| crystal | space group | case | method | remark | result |
|---|---|---|---|---|---|
| Sn5Te6 | C2/m | - | LDA | - | D(E) averaged from about 0.4 eV below to about 0.4 eV above E_F 0.514 states/eV per atom |
| cubic double perovskite Sr₂AlTaO₆ | - | Sc(Ta), 1 in 4 | PBEsol | doubtful | substitution energy E_sub 3.74 eV |
| Ba4In3GaBi4 | P3m1 | - | PET-MAD-S 1.6 (machine-learned potential) | - | average volume per atom 36.7 Å³/atom |
| Ag₂In₃Sn₂(1 1 0) | C2/m | 8.4 Å film | SG4 | doubtful: it includes the strain energy of another functional's geometry | surface energy 0.50 J m⁻² |